First-principles data

Q: What does LAK on r²SCAN geometries give for an O atom (bonded to 1 Ga and 2 Zn; 3.74 Å from the defect) at an O vacancy (charge 0; the missing O was bonded to 1 Ga and 2 Zn; nearest metals Zn at 1.8 Å, Zn at 2.4 Å, Ga at 3.5 Å, Zn at 3.6 Å and Zn at 3.6 Å) in am-InGaZnO4 (remark: such values missed their lab check; a learned potential made the glass; it may ionize in a larger cell; includes a lasting rearrangement of the glass)?
A: The C_Q (e²qQ/h) of ¹⁷O is -3.77 MHz.

Task: estimate the optB88-vdW//rev-vdW-DF2 result for the bond scission of adsorbed CCH2CH2CH(O)CHC that gives CCHCH2CH(O)CHC* and H* on tungsten (110) (remark: the same calculation in rev-vdW-DF2 missed its lab check).
Answer: barrier height from the adsorbed reactant to the transition state 0.43 eV

Q: What does scalar-relativistic r²SCAN give for a pair of neutral Ni and Sr atoms in vacuum (stationary Sr atom bombarded by Ni at the stated lab energy, classical treatment, repulsive wall only, lowest state found) (remark: not checked against measurements)?
A: The nuclear stopping cross section at 167 eV is 295 eV Å², the nuclear stopping cross section at 501 eV is 567 eV Å², the nuclear stopping cross section at 1670 eV is 1080 eV Å² and the nuclear stopping cross section at 5010 eV is 1690 eV Å².

Q: What does PW6B95-D3(BJ)//ωB97X-D3(BJ) give for the metathesis reaction RhCl(CO)2 + Al(CH3)3 → Rh(CH3)(CO)2 + Al(CH3)2Cl in the gas phase (remark: not checked against measurements)?
A: The 298 K reaction enthalpy is -32.8 kJ/mol.

Task: estimate the ωB97M-V//ωB97X-D3(BJ) result for the oxidative addition Pt(CH3)2(g) + N2H4(g) → Pt(CH3)2(NH2)2(g) (remark: this method missed its lab check on transition metals' reaction enthalpies).
Answer: 298 K reaction enthalpy -108.0 kJ/mol, reaction Gibbs energy ΔrG at 100 °C and 1 bar -42.6 kJ/mol, reaction Gibbs energy ΔrG at 200 °C and 1 bar -25.5 kJ/mol, reaction Gibbs energy ΔrG at 300 °C and 1 bar -8.7 kJ/mol and reaction Gibbs energy ΔrG at 400 °C and 1 bar 7.7 kJ/mol

Task: estimate the DFT-PBEsol result for a single platinum atom supported on bare m-HfO2(-111) (prior to any reaction with the substrate) (remark: the same calculation in r2SCAN+rVV10 missed its lab check; rests on an intact structure that is metastable against reacting with the surface; a lower structure may have been missed; the program warned about an electronic state).
Answer: energy released on adsorbing a free atom from vacuum (positive if exothermic) 3.40 eV

Q: What does hybrid DFT (HSE06) give for interstitial hydrogen near the interface between amorphous SiO2 and the underlying amorphous InGaZnO4 (1.5 Å from interface 1 in a-SiO2, bonded to 1 O for q = +1 and to 1 In + 1 Zn for q = -1) (remark: one site in one model; one charge is only metastable; not converged with the cell's size; its depth differs with its charge; this method missed its lab check; includes rebonding)?
A: The ΔQ (+1/-1) is 15.4 amu^½ Å.

Task: estimate the a collision-limit estimate on ωB97M-V//PBE0-D3(BJ) result for the gas-phase reaction SeH(OiPr) → SeH + OiPr (remark: not checked against measurements).
Answer: log10 of an upper bound on the high-pressure rate constant in s⁻¹ at 200 °C -5.9, log10 of an upper bound on the high-pressure rate constant in s⁻¹ at 300 °C -1.8 and log10 of an upper bound on the high-pressure rate constant in s⁻¹ at 400 °C 1.1

Task: estimate the r²SCAN on HSE06 geometries result for a nitrogen substitutional on oxygen in anatase TiO2 (charge +2, spin 1/2, about Cs symmetry, nucleus: N with 1 O at 1.37 Å and 3 Ti at 1.97 to 2.69 Å, part of the defect and with the most spin) (remark: this charge is never the stable one; in a test radical the isotropic part was over 25% off the all-electron value).
Answer: isotropic ¹⁴N hfcc 49.8 MHz and ¹⁴N anisotropic hyperfine constant b (A∥ = a + 2b) 38.0 MHz

Q: What does r²SCAN+rVV10 give for a Cl atom (bonded to Si) of intact adsorbed Si2Cl6 on clean (100) surface of TiN (0.86 nm⁻² coverage) (remark: partly dissociated, with a bond stretched by over 18%)?
A: The length of the Cl–Si bond is 2.06 angstrom and the z coordinate relative to the highest non-hydrogen atom of the slab without adsorbate is 4.6 angstrom.

Q: What does r²SCAN+rVV10 give for ZrO2 with the monoclinic P21/c structure and dual cation substitution by Mg (3.12%) and W (3.12%) (relaxed lattice parameters and positions (zero stress), one Zr30MgWO64 SQS, no configurational averaging)?
A: The tr(ε^S)/3 (static, relative) is 20.3, the lowest eigenvalue of the clamped static dielectric tensor is 16.4, the intermediate principal value of the clamped static dielectric tensor is 21.3 and the largest principal static dielectric constant at fixed strain is 23.1.

Task: estimate the harmonic transition-state theory on optB88-vdW//rev-vdW-DF2 result for the bond scission of adsorbed MoOBr2 that gives MoOBr* and Br* on molybdenum (111) (remark: the same calculation in rev-vdW-DF2 missed its lab check on barriers; the saddle has no imaginary mode on a rigid slab).
Answer: log₁₀ of the forward rate constant kf (s⁻¹) at 200 °C 11.1, log₁₀ of the forward rate constant kf (s⁻¹) at 300 °C 11.4, log₁₀ of the forward rate constant kf (s⁻¹) at 400 °C 11.6 and 300 °C reverse rate constant per site at unit coverages, log10(k/s⁻¹) 8.4

Task: estimate the HSE06-D3//r²SCAN+rVV10 result for HfF4 on C(100)-(2×1):H with one H per dimer carbon (molecular adsorption, coverage 0.99 nm⁻²) (remark: not checked against measurements).
Answer: adsorption energy E_ads (negative = exothermic) -0.36 eV

Task: estimate the r²SCAN+rVV10 result for rocksalt-structured GaN with 4.17% of its cation sites taken by Zn and 4.17% by Ti (relaxed lattice parameters and positions (zero stress), one Ga44Zn2Ti2N48 SQS, no configurational averaging).
Answer: V/N_cation 18.76 Å3

Task: estimate the DFT (r2SCAN) result for a Mo atom (bonded to 1 O at 2.07 Å and 9 Mo at 2.57 to 3.18 Å; in the electrode's outer plane) in a stack of monoclinic HfO2(010) between Mo(110) electrodes (remark: one small model of the interface).
Answer: ground-state Bader charge of Mo 0.28 e

Q: What does DFT (r2SCAN) give for InAs (F-43m) at 6.25% Cd occupancy of the In site (1.1×10²¹ Cd atoms per cm³) (periodic doping, neutral charge state, lattice vectors held at pristine r2SCAN+rVV10 values, SOC off) (remark: not checked against measurements)?
A: The hole–dopant scattering potential (rms matrix element × cell volume) for states 0.73 Å⁻¹ apart and 0.26 eV from the band edge is 67 eV Å³.